| formula | system | theory | d_min(Ir–Al), adsorbate Ir to surface Al [Å] | shortest adsorbate-surface Ir-Ir bond length [Å] | d_min(C–Ir), adsorbate C to surface Ir [Å] | d_min(C–Al), adsorbate C to surface Al [Å] | maximum C-C bond length within the adsorbate [Å] | r_max(Ir–C), adsorbate-internal bonds [Å] |
|---|---|---|---|---|---|---|---|---|
| Ir(cyclo[C(CHCH3)CHCHCHCH])(cod) adsorbed on Al/Ir-terminated IrAl(110) | cod: 1,5-cyclooctadiene | rev-vdW-DF2 | 2.46 | 2.94 | 2.21 | 2.32 | 1.55 | 2.31 |